DFT results

Calculations on Nb replacing Si (site 3 of 5) in trigonal SiC (silicon carbide) (space group P3m1) (substituted fraction x = 1/35) with r²SCAN yield a net spin magnetization integrated over the cell of 1 Bohr magnetons and a largest local magnetic moment (spin contribution) of 0.430 Bohr magnetons. With vdW-DF-cx, we obtain for As replacing Mg in tetragonal MgC<sub>2</sub> (magnesium acetylide) (space group P4<sub>2</sub>/mnm) (substituted fraction x = 1/16) a net spin magnetization integrated over the cell of 0.998 Bohr magnetons and a largest local magnetic moment (spin contribution) of 0.331 Bohr magnetons. Calculations on Sb replacing Mg (next to 3 Se and 1 Te) in monoclinic Mg<sub>2</sub>Cd<sub>4</sub>Se<sub>3</sub>Te<sub>3</sub> (space group Cm) (substituted fraction x = 1/6) with r2SCAN+D3(BJ) yield a net spin magnetization integrated over the cell of 1 Bohr magnetons and a largest local magnetic moment (spin contribution) of 0.389 Bohr magnetons. Calculations on a neutral missing O atom (next to 2 Sc) in trigonal Ba<sub>3</sub>Sc<sub>2</sub>WO<sub>9</sub> (space group P-3m1) (supercell size: 30 atoms) with GGA-PBEsol (remark: doubtful: the moment doesn't fit the electron count, so bands are partly filled on this k-mesh) yield a net spin magnetization integrated over the cell of 1.063 Bohr magnetons and a largest local magnetic moment (spin contribution) of 0.054 Bohr magnetons. Calculations on a neutral In vacancy (site 3 of 5) in In5GaP5As (space group Pmm2) (24-atom cell) with M06-SX (remark: doubtful) yield a net spin magnetization integrated over the cell of 0.251 Bohr magnetons and a largest local magnetic moment (spin contribution) of 0.031 Bohr magnetons. With SOGGA, we obtain for Cl replacing O (next to 1 Cu and 2 Mo) in copper molybdate-III (space group P-1) (6.25% Cl-doped) (remark: not the ground state; doubtful: the moment doesn't fit the electron count, so bands are partly filled on this k-mesh) a net spin magnetization integrated over the cell of 1.574 Bohr magnetons and a largest local magnetic moment (spin contribution) of 0.457 Bohr magnetons. Calculations on Pd replacing Sb (3-fold site) in stibnite antimony sulfide (space group Pnma) (substituted fraction x = 1/16) with r2SCAN+rVV10 (remark: doubtful: the moment doesn't fit the electron count, so bands are partly filled on this k-mesh) yield a net spin magnetization integrated over the cell of 0.811 Bohr magnetons and a largest local magnetic moment (spin contribution) of 0.088 Bohr magnetons. Calculations on a Pu_U center in α-UH2O4 (1 in 8) with GGA-PBEsol yield a net spin magnetization integrated over the cell of 2 Bohr magnetons.